DFT results

S substituting for Sc at the Σ5 (210)[001] symmetric tilt grain boundary in L12 Al3Sc, one solute atom per 1.12 nm² by RPBE (remark: not checked against measurements; the solute relaxes over 1 Å off that site) → minimum segregation energy over all sites, relative to a substitutional site in bulk Al3Sc (negative if bound) -1.16 eV